crystal & symmetry & case & theory & remark & density of states at the Fermi level [states/(eV atom)] \\
\hline
Ru & P6$_3$/mmc, No. 194 & random substitution of ruthenium by zinc, c = 3.1/100 per lattice site & PBEsol & - & 0.83 \\
RhSi & Pnma, No. 62 & Si lattice sites left vacant at random, concentration 24% on the silicon sublattice, 12.0 per 100 sites overall & LDA on PBEsol geometries & the lattice partly rebuilt itself on relaxing; a cell changed shape, which a film might not allow; not fully relaxed & 0.43 \\
Rh & Fm$\bar{3}$m, No. 225 & random substitution of rhodium by tungsten, c = 12.0/100 per lattice site & PBEsol & - & 1.1 \\